| Crystal | Case | Method | Remark | ETS − EIS, with the reactants adsorbed separately as the initial state [eV] |
|---|---|---|---|---|
| the reaction (Cp)* + O* → cyclo[CCHCHCHCH]* + OH* on Rh(211) | - | optB88-vdW//rev-vdW-DF2 | the same calculation in rev-vdW-DF2 missed its lab check | 1.33 |
| reaction CHCCHCHCHCHO* + O* → CHCCHCCHCHO* + OH* on the Ru(0001) surface | - | optB88-vdW//rev-vdW-DF2 | the same calculation in rev-vdW-DF2 missed its lab check | 1.56 |
| the reaction MoCl4* + BH2* → MoCl3* + BH2Cl* on Mo(321) | - | RPBE//rev-vdW-DF2 | the barrier may be too low, as DFT didn't follow the whole path; a much lower path may exist; only an estimate, as no saddle converged; a reactant or product has no intact minimum | 1.80 |
| the reaction hfac* + HI* → Hhfac* + I* on Ir(111) | Hhfac: hexafluoroacetylacetone (enol), hfac: hexafluoroacetylacetonate | rev-vdW-DF2 | this method missed its lab check | 0.01 |